Computed values

When the reaction [C2F3O2]* + HfCp(NMe2)3 → NMe2* + [C2F3O2]Hf(C5H5)(NMe2)2* (HfCp(NMe2)3 = (cyclopentadienyl)tris(dimethylamido)hafnium) at a full inhibitor layer of CF3COOH (bound by CF3COOH → C2O2F3* + ½ H2; 6.1 per nm²), less one molecule per cell, on clean Cu(111) (10 Pa gas pressure, 1.48 nm² cell) is calculated with transition-state theory on optB88-vdW//r2SCAN+rVV10 (remark: not checked against measurements; from a constrained structure, not a true saddle; the adsorbed precursor is ionized, so this holds only at about one per cell; with estimated vibrations), the log10 k_fwd (k_fwd in s⁻¹, adsorbed reactant) at 250 °C is -3.6. We ran r2SCAN + Boltzmann transport with a constant mean free path on Mo2As3 [C2/m, monoclinic] (r2SCAN-optimized geometry with lattice parameters b < c < a) (remark: this method missed its lab check; the bands' parts of the mean Hall coefficient nearly cancel, so unequal scattering could change even its sign; so anisotropic that a polycrystal's value can lie far from the mean) and found that its Hall carrier density at 295 K from the absolute value of the average Hall coefficient is 1.53 ×10²² cm⁻³ and its 295 K Hall mobility per nm of MFP is 1.20 cm² V⁻¹ s⁻¹. We ran rev-vdW-DF2//r2SCAN+rVV10 on the reaction O-H* + MoCl5 → O-MoCl4* + HCl at a full inhibitor layer of butyl(dimethylamino)dimethylsilane (bound by SiMe2(nBu)(NMe2) + H* → SiC6H15* + C2H7N; 2.7 per nm²) on amorphous Al2O3 with 7.2 OH per nm² (1.11 nm² cell) (remark: not checked against measurements; a higher saddle may lie on the way; from a constrained structure, not a true saddle; one patch of a glass that a learned potential made; the slab has a lower form) and found that its TS energy relative to separated reactants is 2.59 eV, its activation barrier from the adsorbed state is 3.17 eV and its inhibitor-induced shift in transition-state energy (inhibited minus uninhibited surface, each at its best site) is 3.61 eV. When CO2 on the (111) surface of iridium precovered with 13.6 fluorine atoms per nm² (1.03 nm² surface supercell) is calculated with rev-vdW-DF2, the q_Bader(ads) is 0.13 e, the ΔΦ (after minus before adsorption) is -0.51 eV and the highest harmonic vibrational frequency of the adsorbate is 2344 1/cm. We ran ωB97M-V//ωB97X-D3(BJ) on the gas-phase ligand exchange TaBr5 + SiH2Cl2 → TaBr4Cl + SiH2BrCl (remark: not checked against measurements) and found that its enthalpy change from reactants to products at 298 K is 1.0 kJ mol⁻¹, its ΔG_rxn (100 °C, 1 bar) is -4.3 kJ mol⁻¹, its ΔG_rxn (200 °C, 1 bar) is -6.0 kJ mol⁻¹, its ΔG_rxn (300 °C, 1 bar) is -7.6 kJ mol⁻¹ and its ΔG_rxn (400 °C, 1 bar) is -9.3 kJ mol⁻¹. We ran LAK on r2SCAN geometries on a Ga atom (bonded to 4 O; 3.88 Å from the defect) at interstitial H (charge -1; as a hydroxyl; nearest metals Ga at 2.4 Å, Ga at 2.6 Å, Zn at 2.9 Å, In at 2.9 Å and Zn at 3.0 Å) in am-InGaZnO4 (remark: such values missed their lab check; a learned potential made the glass; it may ionize in a larger cell; metals trap two of the electrons, and in HSE06 such forms are almost never as stable as charge +1; includes a lasting rearrangement of the glass) and found that its nuclear quadrupole coupling constant C_Q of ⁷¹Ga is -16.1 MHz. When an isolated pair of neutral C and Br atoms (lowest electronic state found) is calculated with scalar-relativistic r2SCAN, the ΔE from the lowest to the next-lowest electronic configuration found at R = 0.2 Å is 0.81 eV, the ΔE from the lowest to the next-lowest electronic configuration found at R = 0.25 Å is 0.59 eV, the ΔE from the lowest to the next-lowest electronic configuration found at R = 0.3 Å is 0.68 eV, the ΔE from the lowest to the next-lowest electronic configuration found at R = 0.35 Å is 0.49 eV, the ΔE from the lowest to the next-lowest electronic configuration found at R = 0.4 Å is 0.78 eV and the ΔE from the lowest to the next-lowest electronic configuration found at R = 0.5 Å is 0.79 eV. When the Y + Cs system (two neutral atoms in free space) (lowest potential curve found, separated-atom asymptote set to zero) is calculated with scalar-relativistic Hartree-Fock (remark: not checked against measurements), the interaction energy at a separation of 0.35 Å is 8328.1 eV, the interaction energy at a separation of 0.4 Å is 5713.2 eV, the interaction energy at a separation of 0.45 Å is 4100.6 eV, the interaction energy at a separation of 0.5 Å is 3054.6 eV, the interaction energy at a separation of 0.6 Å is 1778.0 eV and the interaction energy at a separation of 0.7 Å is 1051.6 eV. When the reaction ReO2F2(g) + e⁻ → ReOF2⁺(g) + O(g) + 2e⁻ is calculated with ωB97M-V//ωB97X-D3(BJ) (remark: not checked against measurements; a ground state's spin is unsure), the 0 K thermochemical limit for the reaction is 15.15 eV. We ran transition-state theory on rev-vdW-DF2//r2SCAN+rVV10 on MoO2Br2 adsorbed on a full inhibitor layer of acetylacetone (enol) (bound by Hacac → C5H7O2* + ½ H2; 3.4 per nm²), less one molecule per cell, on pristine (100) surface of TiN (1.78 nm² surface unit cell) (remark: not checked against measurements; the adsorbed precursor is ionized, so this holds only at about one per cell; with estimated vibrations) and found that its kB T² d ln k_des/dT for molecular desorption at 400 °C is 0.73 eV, its log10 k_des (k_des in s⁻¹) for desorption of the intact molecule at 250 °C is 9.9, its log10 k_des (k_des in s⁻¹) for desorption of the intact molecule at 400 °C is 11.5 and its log10 k_des (k_des in s⁻¹) for desorption of the intact molecule at 550 °C is 12.5. When the Al-terminated NiAl(100) slab with N substituted at one Al site 2.9 Å below the surface (structural relaxation displaces nitrogen from the site) is calculated with RPBE on rescaled rev-vdW-DF2 geometries (remark: the same calculation in rev-vdW-DF2 missed its lab check on pure metals; run without spin, though it may be magnetic; a host atom moved far off its site; metastable, as a structure with a displaced host atom lies lower; reference state: run without spin, though it may be magnetic), the impurity segregation energy, E(this site) − E(same site type 5.7 Å deep) is -1.10 eV. When a free-standing wire, 0.48 nm across and running along [0001], of MoP [P-6m2, hexagonal] (4 atoms per unit cell, composition Mo2P2) is calculated with r²SCAN (remark: not checked against measurements; partly reconstructed from the ideal cut), the per-atom excess energy E_exc vs. bulk (0 K) is 1.659 eV atom⁻¹ and the excess energy per unit nominal surface area at 0 K is 2.21 J m⁻². We ran LAK on r2SCAN geometries on an O atom (bonded to 2 Ga and 1 Zn; 3.13 Å from the defect) at interstitial H (charge +1; as a hydroxyl; nearest metals Ga at 2.4 Å, Zn at 2.6 Å, Zn at 2.8 Å, Ga at 2.8 Å and In at 3.0 Å) in amorphous phase of In-Ga-Zn-O with 1:1:2 cation stoichiometry (remark: such values missed their lab check; a learned potential made the glass) and found that its C_Q(¹⁷O) is -3.92 MHz. We ran HSE06-D3(BJ)//r2SCAN+rVV10 on the etch step CH2F2(g) → CH2F (on 1 O and 1 Ti) + F (on 1 Ti) (CH2F2 breaking its C-F bond) on adsorbate-free anatase TiO2(101) (1.16 nm² supercell) (remark: not checked against measurements) and found that its activation energy from the adsorbed state is 1.50 eV, its barrier height relative to the separated reactants is 0.99 eV, its back-reaction barrier is 2.21 eV and its overall forward barrier (maximum energy rise between any two states in reaction order) is 1.50 eV. We ran unimolecular rate theory on ωB97M-V//PBE0-D3(BJ) on gaseous (CH3)2NNH2 (10 Pa in 100 Pa N2) (remark: this method missed its lab check on main-group rates) and found that its log₁₀ k_uni,tot (s⁻¹), upper bound for one-step decomposition at T = 100 °C is -17.2, its log₁₀ k_uni,tot (s⁻¹), upper bound for one-step decomposition at T = 200 °C is -9.6, its log₁₀ k_uni,tot (s⁻¹), upper bound for one-step decomposition at T = 300 °C is -4.9, its log₁₀ k_uni,tot (s⁻¹), upper bound for one-step decomposition at T = 400 °C is -1.7 and its temperature giving an upper bound of 0.01 s⁻¹ on the total first-order rate constant for one-step unimolecular decomposition is 390 °C. When a vacancy of Mo beside an adatom of H in free-standing monolayer 2H-MoS2 is calculated with rev-vdW-DF2 (remark: a lower bound, as the guest's own compounds aren't counted; not checked against measurements), the neutral dopant formation energy in Mo-rich conditions with H2(g) as the H reference is 6.55 eV and the neutral dopant formation energy in S-rich conditions with H2(g) as the H reference is 3.88 eV.